Task: estimate the r²SCAN result for monoclinic GeSi [C2/m, #12].
Answer: elastic constant (C11) 138 GPa, elastic constant (C12) 44.3 GPa, elastic constant (C13) 52.5 GPa, elastic constant (C22) 169 GPa, elastic constant (C23) 25.4 GPa and elastic constant (C33) 168 GPa